{"formula": "LiRbS2Sn", "sg": "C2/m", "xc": "r²SCAN+rVV10", "absolute value of the nuclear quadrupole coupling constant of lithium [MHz]": 0.048, "highest Li NQR frequency [MHz]": 0.027, "electric field gradient Vzz at Sn [×10²¹ V/m²]": -18.2, "η of the EFG at Sn": 0.26}
{"formula": "GeK2O2S", "sg": "C2/m", "xc": "DFT (r2SCAN)", "absolute value of the nuclear quadrupole coupling constant of sulfur [MHz]": 26.9, "highest S NQR frequency [MHz]": 13.6}